DFT results

When a Ta2VO6(103) slab (space group I41/amd) is calculated with r²SCAN, the surface formation energy is 1.09 J m-2.
When a Li6Zn3Ga2WS12(110) slab (space group P222) is calculated with r²SCAN, the surface formation energy is 0.45 J m-2.
We ran r²SCAN on an AgSnSbTe3(10-11) slab (space group P3m1) (remark: perhaps lowered by a distortion) and found that its surface formation energy is 0.24 J m-2.
When a Na2Sn(OH)6(0001) slab (space group R-3) is calculated with r²SCAN, the surface formation energy is 0.19 J m-2.